DFT results

Crystal; Space group; Case; Theory; Remark; Result
TiMo3Se2Te6; P3m1; P substituting for Te (site 1 of 6), 1 in 18; HSE06 hybrid DFT; doubtful: it includes the strain energy of another functional's geometry; energy of substitution 0.69 eV
Ni3Ru5; P3m1; (11-20) surface plane, 5.3 Å thick; r2SCAN meta-GGA; doubtful; "DOS within ~0.2 eV of E_F 1.155 states/eV per atom; spin polarization near the Fermi level -23.42 %; largest local spin magnetic moment μ_spin 1.364 μ_B"
CuNbPt; P-6m2; -; GGA-PBEsol; -; B_0 232 GPa
SnTe4Zr; Imma; -; GGA-PBEsol; -; heat of formation -0.45 eV/atom
Pb3S2Se4Sn3; P-3m1; (10-10) surface plane, 10.9 Å thick; optB86b-vdW; doubtful: it includes the strain energy of another functional's geometry; γ_surf 0.55 J/m^2
RhCu4Al5; -; (110) film, about 9 Å thick ({310} on the underlying cubic axes), with Ag for the outermost Cu; WC; -; DOS within ~0.2 eV of E_F 0.341 states/eV per atom
HMnNiO3; Cmc2_1; Ag_Mn, 1/4 substitution; HSE06 hybrid DFT; -; "calculated largest gap near E_F 2.042 eV; calculated gap between the highest occupied and lowest unoccupied levels 2.042 eV; M_tot per cell 4 μ_B; largest local spin magnetic moment μ_spin 3.443 μ_B"
KLiSbTl; R3m; (11-20) surface plane, 7.1 Å thick; N12; -; electron affinity (EA) 2.86 eV
BrCl5Cs2Os; I4mm; (100) surface plane, 14.6 Å thick; HSE12s; -; E_vac − E_VBM 6.51 eV
NbPtSe4Sn2Te4; P2/m; -; DFT-LDA; doubtful: it includes the strain energy of another functional's geometry; heat of formation -0.29 eV/atom
Ni2Pd2Zn3; R-3m; (10-11) surface plane, 7.0 Å thick; TM; -; DOS within ~0.2 eV of E_F 0.532 states/eV per atom
Rh3Zn; I4/mmm; In_Zn, 1/8 substitution; MACE-MPA-0 (machine-learned potential); -; energy of substitution 0.20 eV
Cu6Ga6Y; C2/m; -; HSE06 hybrid DFT; -; DOS within ~0.4 eV of E_F 0.205 states/eV per atom
CrRu5Si4; P4/mmm; (110) surface, 8.2 Å film; HSE06 hybrid DFT; not the ground state; "DOS within ~0.2 eV of E_F 0.276 states/eV per atom; spin polarization near the Fermi level 19.78 %; largest local spin magnetic moment μ_spin 3.442 μ_B"
CoNiSi2Ti2; Pmc2_1; (010) surface plane, 6.9 Å thick; HSE06 hybrid DFT; -; calculated band gap E_g 0.00 eV
Cr23C6-type Al3B6Co20; -; Br_B, 1/6 substitution; HSE06 hybrid DFT; -; "DOS within ~0.4 eV of E_F 0.261 states/eV per atom; spin polarization near the Fermi level -24.25 %; largest local spin magnetic moment μ_spin 1.825 μ_B"
AgScZn2; F-43m; -; r2SCAN meta-GGA; -; "DOS within ~0.2 eV of E_F 0.387 states/eV per atom; ⟨v_F⟩ 6.189 10⁵ m/s"
Sc2SbAsO8; P-1; -; LAK; -; calculated band gap E_g 2.85 eV
AuInSn2; R3m; (11-20) surface plane, 6.5 Å thick; rMS-RPBEl; doubtful; DOS within ~0.2 eV of E_F 0.250 states/eV per atom
C6Nb2Sc3Ta; C2/m; -; PBEsol+DMFT; -; "largest persistent d-electron local moment in the paramagnet 0.000 μ_B; largest instantaneous d-electron local moment 1.624 μ_B; mass enhancement m*/m 1.010"
RbTlIn2ICl3; Pm; -; HSE06 hybrid DFT; doubtful: the cell and its end members may not have kept one structure; energy of mixing ΔE_mix (reference states: RbTlIn2I4 and RbTlIn2Cl4, both in space group P2/m) 13.44 meV per atom
TiAu2Al; Fm-3m; -; r²SCAN+SOC; -; "DOS within ~0.2 eV of E_F 0.459 states/eV per atom; ⟨v_F⟩ 4.630 10⁵ m/s"
P2Pd4Y; C2/m; -; r²SCAN-L; -; DOS within ~0.4 eV of E_F 0.389 states/eV per atom
ClO3Tl; R3m; (11-20) surface plane, 8.9 Å thick; r2SCAN meta-GGA; -; electron affinity (EA) 2.39 eV